r²SCAN predicts that Ca2SiF8 (space group C2/m) (remark: without LO-TO splitting) has a maximum zone-center phonon frequency (no LO-TO splitting) of 829 cm-1.

PET-OMat-S (machine-learned potential) predicts that InAl3P3Sb (space group Amm2) (using the GaAl3P3Sb cell parameters) (remark: without LO-TO splitting) has a maximum zone-center phonon frequency (no LO-TO splitting) of 416 cm-1.